Cs2PoI6 (Fm-3m)
functional: DFT (PBEsol)
calculated smallest direct gap: 1.685 eV

Ge2STe (Pmc21), 2D slab, 2 layers
functional: HISS
calculated smallest direct gap: 1.408 eV

CsGaSe2 (C2/c), (001) surface, 11.3 Å film
functional: GW (G0W0@r2SCAN)
calculated smallest direct gap: 4.723 eV

Cs2CdGeTe4 (100) surface (I-42m), 18.0 Å film
functional: HSE06 hybrid DFT
calculated smallest direct gap: 1.810 eV

KLiZnTe2 (C2/m)
functional: HSE06 hybrid DFT
calculated smallest direct gap: 2.376 eV

AuGaS2 (11-20) surface (R-3m), 3.6 Å film
functional: HSE06 hybrid DFT
calculated smallest direct gap: 3.613 eV

LuBiO3 (100) surface (Pnma), 6.1 Å film
functional: HISS+SOC
calculated smallest direct gap: 3.897 eV

Mg2Cd2S3Te (R3m)
functional: optB88-vdW
calculated smallest direct gap: 0.604 eV

InAl4P2As3 (010) surface (Cm), 4.0 Å film
functional: HSE06 hybrid DFT
calculated smallest direct gap: 2.867 eV

TiSnPt2Se8 (Cm), sheet, 3 layers
functional: optB88-vdW
calculated smallest direct gap: 0.508 eV

Ba2AuP (110) surface (Fm-3m), 8.3 Å film
functional: HSE03
calculated smallest direct gap: 0.641 eV

SnGeSTe (Pm), 2D slab, 2 layers
functional: SCAN+rVV10
calculated smallest direct gap: 0.696 eV